DFT results

Q: What does HSE06 give for Y2SeSF2 (space group P2/c) (2 + 2 superlattice)?
A: The theoretical band-gap energy is 3.63 eV.

Q: What does r²SCAN+D3(BJ)-ATM give for SnInAu₂ (space group No. 187) (m/n superlattice, m = 1, n = 1)?
A: The theoretical band-gap energy is 0.00 eV.

Q: What does vdW-DF3-opt1 give for Ni2Al (space group I4/mcm)?
A: The theoretical band-gap energy is 0.00 eV.

Q: What does HSE06 give for Al₂Pt₂NiTi (space group No. 38)?
A: The theoretical band-gap energy is 0.00 eV.

Q: What does PBEsol+DMFT give for Ni₃Cu₃Ti₄ (space group No. 65) (m/n superlattice, m = 1, n = 1)?
A: The theoretical band-gap energy is 0.00 eV.

Q: What does LDA give for Zn₂CdSeTe₂ (space group No. 21)?
A: The theoretical band-gap energy is 0.00 eV.

Task: estimate the r²SCAN+D4 result for aluminum nitride.
Answer: theoretical band-gap energy 5.01 eV
Experiment gives it a band gap of 6.2 eV (wurtzite, 298 K).

Task: estimate the TASK result for ZrNbMo2Si2 (space group Pmn21).
Answer: theoretical band-gap energy 0.00 eV

Q: What does r2SCAN give for ordered Mg₀.₅Cd₀.₅Sc₂O (space group No. 166) (m/n superlattice, m = 2, n = 2)?
A: The theoretical band-gap energy is 0.00 eV.

Task: estimate the HSE06 result for CuMgAg₂Sc₄ (space group No. 38) (m/n superlattice, m = 1, n = 1).
Answer: theoretical band-gap energy 0.00 eV

Q: What does PBEsol give for Mg3ZnSe4 (space group P-43m)?
A: The theoretical band-gap energy is 2.08 eV.

Q: What does CAM-B3LYP give for ZnIn2GeAs4 (space group I-42m)?
A: The theoretical band-gap energy is 2.68 eV.

Task: estimate the GLLB-SC result for ordered Si₀.₅Ge₀.₅S₂ (space group No. 4).
Answer: theoretical band-gap energy 4.51 eV

Q: What does HSE06 give for Rb2Al2AsP (space group P2/c) (2 + 2 superlattice)?
A: The theoretical band-gap energy is 1.10 eV.

Task: estimate the LDA result for a 2D sheet of ordered Sn₀.₅Ge₀.₅Te (2L, θ = 180°, Sn aligned over a subsurface Te atom).
Answer: theoretical band-gap energy 0.00 eV

Task: estimate the HSE06 result for Zn₂Au (space group No. 225).
Answer: theoretical band-gap energy 0.00 eV

Task: estimate the r2SCAN result for ScCo2AlGa (space group Cmme) (2 + 2 superlattice).
Answer: theoretical band-gap energy 0.00 eV

Q: What does HSE06 give for Hg₂Zn₃MgTeSSe₄ (space group No. 8) (m/n superlattice, m = 1, n = 1)?
A: The theoretical band-gap energy is 1.20 eV.

Task: estimate the HSE12s result for Al₄IrCu (space group No. 123) (m/n superlattice, m = 1, n = 1).
Answer: theoretical band-gap energy 0.00 eV

Task: estimate the GW (G0W0@r²SCAN) result for AgCuO₃ (space group No. 5) (m/n superlattice, m = 1, n = 1).
Answer: theoretical band-gap energy 0.96 eV

Q: What does HSE06 give for Al₂Pd₂LaAg (space group No. 164)?
A: The theoretical band-gap energy is 0.00 eV.

Task: estimate the HSE06 result for VNbAl₂O₈ (space group No. 216) (m/n superlattice, m = 1, n = 1).
Answer: theoretical band-gap energy 4.37 eV

Q: What does HSE06 give for TiNi2Si2 (space group I4/mmm)?
A: The theoretical band-gap energy is 0.00 eV.

Task: estimate the LDA+SOC result for ordered LaAuAl₀.₅In₀.₅Ga₂ (space group No. 25) (m/n superlattice, m = 1, n = 1).
Answer: theoretical band-gap energy 0.00 eV